Simulation summary

Q: What does PBEsol ΔSCF on r2SCAN+rVV10 geometries give for a surface Hf atom (bonded to 6 O; 0.9 Å below the adsorbate-free surface's top heavy atom) beside intact adsorbed trisilylamine on clean monoclinic HfO2(001) slab (adsorbate coverage of 0.95 per nm²) (remark: its lab check passed, but had no case like this; the surface is metastable, as it has a lower form; at best metastable, as a reacted form is lower; a bond of the surface opens; less sure for a transition metal in a compound)?
A: The core-level Hf 4f7/2 binding-energy shift (relative to the substrate's own line) is 0.10 eV.